[HSE06 hybrid DFT] α-Al2O3 (R-3c), interstitial H, charge 0, spin 1/2, about S6 symmetry, nucleus: O with 4 Al at 1.85 to 1.97 Å, 4.23 Å from the atom with the most spin, mean of 6 alike (remark: this charge is never the stable one): ¹⁷O HFC principal value A_ii (lowest in magnitude) = -1.09 MHz, intermediate-magnitude principal value of the ¹⁷O hyperfine tensor = -1.14 MHz, oxygen-17 hyperfine interaction tensor eigenvalue farthest from zero = -2.08 MHz, core-polarisation term of the isotropic ¹⁷O HFCC = 0.14 MHz
[HSE06 hybrid DFT] monoclinic HfO2 (P21/c), Cu on Hf's site, charge +1, spin 1, about C1 symmetry, nucleus: O with 1 Cu at 1.80 Å and 2 Hf at 2.08 to 2.20 Å, 2.62 Å from the atom with the most spin (remark: a lower, rearranged state exists; the ground state is unsure): ¹⁷O HFC principal value A_ii (lowest in magnitude) = 0.41 MHz, intermediate-magnitude principal value of the ¹⁷O hyperfine tensor = 3.71 MHz, oxygen-17 hyperfine interaction tensor eigenvalue farthest from zero = -9.79 MHz, core-polarisation term of the isotropic ¹⁷O HFCC = 2.91 MHz